Simulation summary

At the PBEsol level, AcOH (space group R-3m) shows a ΔH_f of -2.18 eV/atom.

At the r²SCAN level, Ag7Cu3 (space group P4/mmm) shows a ΔH_f of 0.03 eV/atom.